Relaxed structures from a DFT study of Al on Ge's site next to F on O's site in GeO2 (P3121)

They can include metastable forms, forms that only their symmetry keeps from distorting, and reference structures, such as a clean host or a free molecule. Many lattices were held, and may come from another functional. Learned potentials proposed many of the starting structures, and made any amorphous part.

A supercell with the defect (1 Al, 1 F, 41 Ge and 83 O atoms), relaxed in r2SCAN:
126
Lattice="-2.4936 4.3191 -11.3491 12.4682 -4.3191 0 -9.9746 -8.6383 0" pbc="T T T"
Ge 1.371 -6.265 -11.345
Ge -3.63 -6.242 -11.337
Ge -1.119 -1.942 -11.331
Ge 3.812 -1.941 -11.313
Al -3.547 2.483 -11.238
O -9.227 -4.702 -10.861
O -4.263 -4.678 -10.863
O -6.758 -0.38 -10.873
O 0.759 -4.706 -10.844
O -1.723 -0.391 -10.826
O 3.216 -0.378 -10.83
O 8.162 -0.353 -10.843
O 1.209 -7.321 -9.953
O -1.287 -3.017 -9.952
O -3.801 1.291 -10.028
O 1.184 1.332 -9.959
O -3.827 -7.264 -9.926
O -6.271 -2.977 -9.949
O 3.679 -3.017 -9.943
Ge -10.227 -4.328 -9.467
Ge -5.243 -4.307 -9.454
Ge -0.246 -4.329 -9.453
Ge 4.738 -4.328 -9.457
Ge -2.787 0.017 -9.479
Ge 7.192 0.034 -9.472
Ge 2.211 0.019 -9.44
O -1.278 -5.649 -8.957
O 3.712 -5.65 -8.952
O -3.77 -1.348 -8.971
O 6.134 -1.273 -8.951
O -1.297 2.994 -8.978
O -6.289 -5.616 -8.95
O 1.196 -1.317 -8.947
O -9.225 -3.948 -8.075
O -4.236 -3.943 -8.061
O 0.762 -3.941 -8.067
O 5.749 -3.924 -8.083
O -1.78 0.382 -8.072
O 3.222 0.403 -8.06
O -1.799 -8.248 -8.05
Ge -6.116 -6.682 -7.565
Ge -1.13 -6.711 -7.567
Ge 3.868 -6.715 -7.565
Ge -3.601 -2.386 -7.572
Ge 1.376 -2.383 -7.562
Ge 6.356 -2.354 -7.593
Ge -1.14 1.93 -7.585
O 0.528 -6.964 -7.063
O -4.462 -6.937 -7.058
O -6.945 -2.64 -7.05
O 3.039 -2.609 -7.068
O 8.018 -2.586 -7.096
O 0.521 1.699 -7.077
O -1.953 -2.639 -7.038
O 0.535 -10.331 -6.191
O -6.957 -6.008 -6.177
O -1.955 -6.013 -6.18
O 3.027 -6.039 -6.18
O -4.444 -1.705 -6.184
O 0.542 -1.711 -6.172
O 5.543 -1.721 -6.169
Ge -8.619 -6.264 -5.688
Ge -3.609 -6.268 -5.681
Ge 1.367 -6.276 -5.684
Ge 6.368 -6.261 -5.68
Ge -1.113 -1.949 -5.66
Ge 3.88 -1.937 -5.678
Ge 8.844 -1.912 -5.705
O -1.744 -9.002 -5.173
O 3.226 -9.029 -5.178
O -4.231 -4.709 -5.177
O 0.742 -4.713 -5.2
O 5.734 -4.711 -5.178
O -1.73 -0.382 -5.179
O 3.273 -0.372 -5.186
O -8.769 -7.329 -4.299
O -3.781 -7.312 -4.279
O 1.204 -7.318 -4.278
O -6.238 -2.982 -4.263
O 3.705 -3 -4.29
O 8.681 -2.982 -4.314
O -1.27 -2.989 -4.249
Ge -2.747 -8.633 -3.778
Ge 2.231 -8.647 -3.783
Ge -5.239 -4.338 -3.798
Ge -0.232 -4.331 -3.793
Ge 4.737 -4.316 -3.786
Ge 9.743 -4.267 -3.808
Ge 2.247 -0.01 -3.806
O 1.199 -9.964 -3.273
O -6.272 -5.633 -3.265
O -1.281 -5.637 -3.283
O 3.704 -5.637 -3.281
O 8.703 -5.599 -3.308
O 1.247 -1.36 -3.342
O 6.193 -1.313 -3.278
O -6.739 -8.26 -2.404
O -1.743 -8.25 -2.389
O 3.248 -8.261 -2.403
O -4.201 -3.92 -2.415
O 0.756 -3.944 -2.401
O 5.757 -3.937 -2.405
O 10.711 -3.926 -2.391
Ge 1.361 -11.012 -1.869
Ge -6.112 -6.715 -1.885
Ge -1.112 -6.696 -1.89
Ge 3.858 -6.703 -1.896
Ge 1.372 -2.372 -1.903
Ge 6.36 -2.375 -1.889
Ge -3.782 -2.315 -1.928
O 3.023 -11.248 -1.386
O -4.449 -6.939 -1.39
O 0.541 -6.939 -1.376
O 5.527 -6.925 -1.39
O 3.039 -2.629 -1.408
O 8.019 -2.612 -1.385
F -2.078 -2.485 -1.312
O 0.483 -1.678 -0.609
O -4.453 -10.353 -0.497
O 0.523 -10.318 -0.494
O -6.945 -6.031 -0.502
O -1.965 -5.992 -0.523
O 3.038 -6.044 -0.493
O 7.975 -6.005 -0.485
Ge -3.614 -6.254 -0.003
Ge 3.852 -1.945 -0.016
